First-principles data

| compound | functional | interfacial distance [Å] |
|---|---|---|
| Ta(110) on an YAlO3(001) substrate | r2SCAN+rVV10 | 1.62 |
| Fe(110) on GeO2(110) (rutile structure) | r2SCAN+rVV10 | 1.70 |
| Y(0001) on an YOF(0001) substrate | r2SCAN+rVV10 | 2.26 |
| Mo(110) on an YVO4(100) substrate | r2SCAN+rVV10 | 1.30 |
| Ti(0001) on a BaO-terminated BaZrO3(001) substrate | r2SCAN+rVV10 | 2.47 |
| Au(111) on ThO2(110) (fluorite structure) | r2SCAN+rVV10 | 2.71 |
| Rh(001) on a polar orthorhombic hafnia-type ZrO2(210) substrate | r2SCAN+rVV10 | 1.64 |
| Ir(001) on a NaTaO3(120) substrate | r2SCAN+rVV10 | 1.46 |
| Pt(001) on a ZrO2-terminated BaZrO3(001) substrate | r2SCAN+rVV10 | 2.24 |
| Bi(0001) on an AlF3(11−20) substrate | r2SCAN+rVV10 | 1.99 |
| Ir(001) on ZrO2-ended BaZrO3(001) (cubic perovskite structure) | r2SCAN+rVV10 | 2.15 |
| Rh(001) on a CaTiO3(100) substrate | r2SCAN+rVV10 | 1.83 |